DFT (LDA) run on Zn3WN4 in Pmn21, (010) surface finished: specific surface energy = 1.08 J m-2
DFT-r2SCAN run on CuZr3N in Cmcm, (130) facet finished: specific surface energy = 1.83 J m-2
r2SCAN+rVV10 run on AgLiSiF6 in P-31c, (0001) facet finished: specific surface energy = 0.51 J m-2
DFT-r2SCAN run on Y(TeO3)F in P21/m, (010) surface finished: specific surface energy = 0.50 J m-2
DFT-r2SCAN run on Ga2NiDy in Cmcm, (021) facet, no spin finished: specific surface energy = 1.46 J m-2
DFT-r2SCAN run on GaIr17La27 in P1, (-111) facet finished: specific surface energy = 0.77 J m-2
DFT-r2SCAN run on TiFe7 in Im-3m, (211) surface finished: specific surface energy = 2.52 J m-2
DFT-r2SCAN run on AlNaP2S6 in Fdd2, (101) facet (remark: perhaps lowered by a distortion) finished: specific surface energy = 0.33 J m-2
DFT-r2SCAN run on Mg8Ga15AlSi8As32 in I-4, (110) surface finished: specific surface energy = 0.72 J m-2
r2SCAN+rVV10 run on Be2SeS in P-4m2, (112) surface finished: specific surface energy = 0.76 J m-2
r2SCAN+U run on Ti2CoO5 in Cmcm, (023) facet finished: specific surface energy = 0.86 J m-2
DFT-r2SCAN run on Ta2GeC in P63/mmc, (10-11) facet finished: specific surface energy = 2.23 J m-2